Calculated properties

crystal	space group	case	method	remark	calculated energy band gap [eV]	experimental value
Ca4MgO6Sr	C2/m	-	HSE06	-	5.43	-
Al2As5B4P	Cm	-	r2SCAN	-	0.78	-
TiNiCuAl	P-3m1	on the lattice of HfNiCuAl	TM	-	0.00	-
trigonal LiNbO3	-	+2.25% [0001]/[11-20] shear strain	DD-r²SCANH	-	5.59	unstrained LiNbO3 (trigonal, R3c): band gap = 4.2 eV (single crystal)
HfTiZr2O8	C2	-	rev-vdW-DF2	-	3.01	-
chalcopyrite As2CdGe	-	under biaxial strain of -3.6% in the (100) plane	HSE06	-	0.58	unstrained As2CdGe (I-42d): band gap = 0.53 eV
AlCuIn4Te8	P-42m	-	evGW0@r²SCAN	-	0.89	-
AsLaSbY	R3m	-	OFR2	-	0.00	-
AgBi2F8	C2/m	under 20 GPa pressure	PBEsol	-	0.00	-
Pt3Rh	Pm-3m	under biaxial strain of +2.4% in the (001) plane	LAK	-	0.00	-
ordered Sr0.5Ca1.5Ge3	Pm	-	r²SCAN-L	-	0.00	-
IrMn3RhS8	Cm	under 4 GPa pressure	HSE06	doubtful	0.42	-